{"compound": "PbV2O6", "space_group": "R3", "method": "r²SCAN", "calculated density [g/cm^3]": 5.47, "cohesive energy E_c [eV atom⁻¹]": 5.50, "measured": "PbV2O6 (Pnma): density 5.88 g/cm³"}
{"compound": "cubic holmium arsenide", "space_group": "Fm-3m", "method": "PBEsol, fully quasi-harmonic", "average linear CTE at room temperature from full quasi-harmonic PBEsol calculations [ppm/K]": 10.2}
{"compound": "monoclinic BeN4Na2", "space_group": "P21/c", "method": "r²SCAN", "cell volume per atom [A^3/atom]": 13.8}
{"compound": "orthorhombic Nd2O5Ti", "space_group": "Pnma", "method": "r²SCAN", "ε_s": 17.1}
{"compound": "tetragonal BGaHgSe4", "space_group": "I-4", "system": "gap: G0W0, wavelength: 589, thickness: 500", "method": "r2SCAN+rVV10 with independent particles and G0W0's gap, where absorption reaches 1 per μm", "optical absorption edge taken at α = 1 μm⁻¹ [eV]": 2.39}
{"compound": "Mg2TaN3", "space_group": "Cmc21", "method": "r²SCAN", "high-frequency dielectric constant": 4.89, "lowest optical phonon frequency ω_opt(Γ) [cm⁻¹]": 136, "maximum phonon frequency ω_max at Γ (with NAC) [cm⁻¹]": 873, "mean wavenumber of the polar vibrational modes [cm⁻¹]": 444}
{"compound": "orthorhombic O5PbTi2", "space_group": "Pmmn", "method": "HSE", "computed smallest direct gap [eV]": 3.98}
{"compound": "monoclinic yttrium metaborate", "space_group": "C2", "method": "GGA-PBEsol", "computed smallest direct gap [eV]": 5.21}
{"compound": "A15 GaNb3", "space_group": "Pm-3n", "method": "GGA-PBE", "magnetic moment per atom [μB/atom]": 0.00}
{"compound": "Zr2N2S", "space_group": "P63/mmc", "method": "r²SCAN", "electron density-of-states effective mass [mₑ]": 0.75, "smallest principal value of the conduction-band effective mass tensor [mₑ]": 0.36, "effective electron mass m_n* in the direction of largest mass [mₑ]": 0.85, "energy separation to the next conduction band at the CBM [eV]": 0.76, "hole DOS mass [mₑ]": 0.50, "m_h* along the lightest direction [mₑ]": 0.41}
{"compound": "orthorhombic FePSc", "space_group": "Pnma", "method": "r2SCAN+rVV10", "calculated density [g/cm^3]": 5.09, "ΔE vs. competing phases [meV/atom]": 53, "cohesive energy E_c [eV atom⁻¹]": 5.31, "density of states at the Fermi level [per eV per atom]": 0.19}
{"compound": "hexagonal CaCd4Mg", "space_group": "P6/mmm", "method": "r2SCAN, for the best-conducting or the mean polarisation", "lowest plasmon energy ħω_p (highest-conductivity or averaged polarization) [eV]": 8.56}
{"compound": "tetragonal PdSbZr", "space_group": "P4/nmm", "method": "r²SCAN", "computed E_gap [eV]": 0.00}
{"compound": "monoclinic lead sulphide", "space_group": "C2/m", "method": "r2SCAN, averaged at 300 K", "average hole effective mass [mₑ]": 0.41, "measured": "PbS (halite, Fm-3m): hole mass 0.1 m_e (density-of-states)"}
{"compound": "double perovskite O6Sr2TeZn", "space_group": "I4/m", "method": "r2SCAN+rVV10", "heat of formation [eV atom⁻¹]": -2.31}
{"compound": "tetragonal BI5Pb", "space_group": "I-4", "method": "r2SCAN+rVV10", "heat of formation [eV atom⁻¹]": -0.26}